PET-OMat-S (machine-learned potential) run on (001)-oriented WAl12 surface (space group No. 204), 11.3-Å-thick slab finished: surface energy per unit area = 1.19 J/m^2
PET-OMat-S (machine-learned potential) run on (100)-oriented BaNi2PAs surface (space group No. 107), 5.9-Å-thick slab finished: surface energy per unit area = 0.68 J/m^2
DFT (PBE) run on (11-20)-oriented ordered PbS0.5Te0.5 surface (space group No. 166), 8.9-Å-thick slab finished: surface energy per unit area = 0.21 J/m^2
DFT (PBE) run on (100)-oriented PdNiGe2 surface (space group No. 31), 3.6-Å-thick slab finished: mean nearest-neighbor separation = 2.478 Å, vertical distance between the film's topmost and bottommost nuclei = 2.726 Å, closest atom–atom distance = 2.478 Å
DFT (PBEsol) run on WGeSi (space group No. 107), point defect V_Si^0, simulation box of 27 atoms finished: DOS within ~0.4 eV of EF = 0.351 states/eV per atom
DFT (PBE) run on AuCuSn2 (space group No. 164) finished: frequency of the lowest Γ-point optical mode (negative values denote imaginary frequencies) = 77.35 cm-1
DFT (PBEsol) run on RuNiGeSi (space group Pmn21) finished: bulk elastic modulus = 195 GPa
DFT (PBEsol) run on Hf3Zr3C2N4 (space group Pm) finished: DOS within ~0.4 eV of EF = 0.268 states/eV per atom, Hf3CN2–Zr3CN2 mixing energy (P21/m endmembers as reference) = 3.737 meV per atom
DFT (PBE) run on In2ScN3 (space group No. 36), point defect V_In^0 (site 1 of 2), vs. pure elements, 24 atoms/cell finished: E_f = 6.11 eV
DFT (PBEsol) run on (110)-oriented zinc-blende aluminum nitride surface, 4.6-Å-thick slab finished: mean nearest-neighbor separation = 1.829 Å, vertical distance between the film's topmost and bottommost nuclei = 3.114 Å, closest atom–atom distance = 1.797 Å
DFT (PBE) run on (001)-oriented bcc molybdenum surface, 4.7-Å-thick slab finished: DOS within ~0.2 eV of EF = 2.184 states/eV per atom
DFT (PBEsol) run on ordered Rb0.5K0.5Sr3 (space group No. 187) finished: ΔEf = 0.12 eV atom⁻¹